{"compound": "defect complex of an oxygen vacancy and an added sulfur atom near the a-HfO2/a-In3GaZn2O8 heterointerface", "system": "0.5 Å into the amorphous In3GaZn2O8 from interface 1", "method": "HISS", "remark": "one site in one model; the same calculation in HSE06 missed its lab check", "+2/0 trap level above the valence band edge of amorphous In3GaZn2O8 [eV]": 1.69}
{"compound": "Al replacing In, plus added H, near the interface of an amorphous Al2O3 layer on amorphous In3GaZn2O8", "system": "6.6 Å into the amorphous In3GaZn2O8 from interface 1", "method": "HSE06", "remark": "one site in one model; the glass itself may hold the carrier; includes a wider rearrangement of the stack; this method missed its lab check", "+3/+1 trap level above the valence band edge of amorphous In3GaZn2O8 [eV]": 0.67}